First-principles data

Compound & Symmetry & System & Method & Remark & Principal ⁶⁹Ga hyperfine value (smallest in size) [MHz] & Principal ⁶⁹Ga hyperfine value (middle in size) [MHz] & Principal ⁶⁹Ga hyperfine value (largest in size) [MHz] \\
\hline
wurtzite GaN & P63mc & S on N's site next to a vacancy of N, charge +1, spin 1/2, about C1 symmetry, nucleus: Ga with 2 N at 1.95 Å, 1 S at 2.34 Å and 1 Ga at 2.62 Å, 3.16 Å from the atom with the most spin & HSE06 hybrid DFT & the isotropic part lacks core polarization & 885 & 892 & 1010 \\